Calculated properties

crystal & case & theory & remark & change from r2SCAN in the barrier to migrate 10 Å from its lowest site [eV] \\
\hline
interstitial K in amorphous Sc2O3 & charge +1, mean over cells & RPA on r2SCAN's orbitals & not checked against measurements; a learned potential made the glass; a lower path may be missing; from 1 of 2 cells & 0.10 \\